{"compound": "Li4MoCo3P4", "space_group": "Amm2", "method": "GGA-PBE", "volume [Å³ per atom]": 14.0}
{"compound": "EuPbTi2O6", "space_group": "I-42m", "method": "LDA", "enthalpy of formation [eV/atom]": -3.10}
{"compound": "BaPbHf₂O₆", "space_group": "P4/mmm, #123", "system": "(001) plane strained biaxially by -4.5%", "method": "HSE06@PBE", "calculated energy band gap [eV]": 4.57}
{"compound": "VGeSi", "space_group": "F222, #22", "system": "(010) plane strained biaxially by +0.8%", "method": "PET-OMat-S (machine-learned potential)", "volume [Å³ per atom]": 14.0}